Simulation summary

compound  symmetry  case  theory  result
NiIrSi  F-43m  -  OFR2  theoretical band gap Eg 0.0 eV
cesium hexafluorouranate(V) (CsUF₆)  R-3  (01-12) surface  r²SCAN+rVV10  surface energy σ 0.2 J/m^2
Sc₁₂Co₅In  Immm  -  r2SCAN  shear elastic modulus 39 GPa; Young's modulus E 100 GPa
MgNi₄O₆ (025) surface  Cmcm  -  r2SCAN  surface energy σ 1.4 J/m^2
Ta₂Mo₃Si (20-21) surface  P6₃/mmc  -  r²SCAN+rVV10  surface energy σ 3.1 J/m^2
ZnHfO₃  R-3  -  NEVPT2  Ni²⁺ ³A_2 → ³T_2 transition energy 0.895 eV; position of the ³A_2(³F) → ³T_1(³F) band of Ni²⁺ 1.53 eV; ligand-field excitation energy to the ³T_1(P) state of nickel(II) 3.17 eV
Ti₃Tc₂In  P4/mmm  -  r2SCAN  cell volume per atom 16 A^3/atom
AlGePo  R-3m  -  HSE06  theoretical band gap Eg 0.7 eV